Calculated properties

With ωB97X-D3(BJ), we obtain for In(CH$_{3}$)$_{3}$ + PH$_{3}$ → In(CH$_{3}$)$_{2}$(PH$_{2}$) + CH$_{4}$ (gas-phase protonolysis) an In–C interatomic distance for the bond that reacts in the first reactant of 2.15 Å, a Mayer bond order of the reacting In-C bond in the first reactant of 1.03, a Hirshfeld charge q_In in reactant 1 of 0.60 e, a separation between the H and P atoms of the second reactant's reacting bond of 1.42 Å and a H–P Mayer bond order in the second reactant (reacting bond) of 0.98.